amorphous In-Zn mixed oxide with a molar In-to-Zn ratio of 5:1, In atom (bonded to 5 O at 2.02 to 2.22 Å), melt-quench model no. 7, without defects
functional: r²SCAN with semicore states
remark: such values missed their lab check, which had only other elements; a learned potential made the glass
quadrupole coupling constant C_Q of ¹¹⁵In: 270 MHz

amorphous mixed oxide of indium, gallium and zinc in the atomic proportions 3:2:1, In atom (bonded to 6 O; to 5 O without the defect; 3.72 Å from the defect) at an O vacancy holding one H (charge -1; as H on metal; the missing O was bonded to 1 In, 2 Ga and 1 Zn; nearest metals Ga at 1.8 Å, In at 1.9 Å, Ga at 2.3 Å, Zn at 2.3 Å and Ga at 3.5 Å)
functional: LAK on r²SCAN geometries
remark: such values missed their lab check, which had only other elements; a learned potential made the glass; metals trap two of the electrons, and in HSE06 such forms are almost never as stable as charge +1
quadrupole coupling constant C_Q of ¹¹⁵In: 312 MHz